Computed values

crystal  method  remark  fraction of the nitride etch rate due to the additive  base-10 logarithm of the etch rate of the nitride in nm/min  log10 of the nitride selectivity
HF in the presence of trifluoroacetic acid (TFA) at 120 °C and 15000 Pa  B3LYP-D3(BJ) saddle energies with OrbMol vibrations in Eyring rates  the pressure is the additive's, beside 1,000 Pa of HF  1  0.34  8.69